First-principles data

- RhH(PF3)4 + NH3 + H2 thermal ALD of Rh on an Rh(111) substrate, reactants dosed in the order listed, doses: 10 Pa for 2 s then 100 Pa for 10 s then 100 Pa for 10 s, with 5 s purges: a mean-field microkinetic model on optB88-vdW//rev-vdW-DF2 (worse than guessing on published processes) (remark: this model missed its lab check; unlimited, CVD-like growth from an endless supply of gas, with solid Rh2P favoured) net Rh growth per cycle (100 °C) 0.26 atoms/nm²